Computed values

* aqueous cleavage of the Si-H bond of SiH-H on an edge of a ten-atom cage cut from silicon and capped with H, as on a (100) face (a cluster model of silicon) by OH⁻ with N(CH3)4⁺, microsolvated by 3 additional H2O, c(preassociated etchant) = 1 mol/L, associative path: LC-ωPBE-D3(BJ)/SMD//B3LYP-D4 (remark: this method missed its lab check) Gibbs energy of the reactant complex relative to the separated reactants (25 °C) 22.5 kJ/mol, Gibbs energy of the first transition state relative to the separated reactants (Si-O forms, 25 °C) 48.6 kJ/mol, Gibbs energy of the first intermediate relative to the separated reactants (adduct, 25 °C) 29.7 kJ/mol, Gibbs energy of the second transition state relative to the separated reactants (Si-H breaks, 25 °C) 57.4 kJ/mol, Gibbs energy of the second intermediate relative to the separated reactants (with the bond broken and a new group on the center, 25 °C) 50.2 kJ/mol, Gibbs energy of the product complex relative to the separated reactants (25 °C) -52.1 kJ/mol